Computed values

Within r²SCAN on HSE06 geometries, the Si_B–V_N center in cubic boron nitride (charge 0, spin 1, about C3v symmetry, nucleus: N with 4 B at 1.54 to 1.57 Å, 2.8 Å from the atom with the most spin, mean of 6 alike) (remark: in a test radical the isotropic part was over 25% off the all-electron value) is found to have an isotropic hyperfine parameter A_iso of ¹⁴N of 6.64 MHz and a ¹⁴N dipolar HFCC A_dip (A∥ = A_iso + 2A_dip) of 1.25 MHz. W_Al in aluminum nitride (charge +2, spin 1/2, about Cs symmetry, nucleus: N with 1 W at 1.94 Å and 3 Al at 1.94 to 1.95 Å, 1.94 Å from the atom with the most spin) was studied in r²SCAN on HSE06 geometries (remark: in a test radical the isotropic part was over 25% off the all-electron value), where its isotropic hyperfine parameter A_iso of ¹⁴N equals 1.60 MHz and its ¹⁴N dipolar HFCC A_dip (A∥ = A_iso + 2A_dip) equals 3.47 MHz. Within DFT-HSE06, the As_N–Ca_Ga center in gallium nitride (charge +2, spin 1/2, about C1 symmetry, nucleus: N with 4 Ga at 1.94 to 1.97 Å, 3.28 Å from the atom with the most spin) is found to have an isotropic hyperfine parameter A_iso of ¹⁴N of 9.42 MHz, a ¹⁴N dipolar HFCC A_dip (A∥ = A_iso + 2A_dip) of 3.40 MHz, a ¹⁴N nuclear quadrupole coupling constant of 0.46 MHz, a quadrupole asymmetry parameter of 0.62, a local spin population from Voronoi analysis of 0.066 electrons and a s-orbital spin population in the atom's PAW sphere of 0.004 electrons.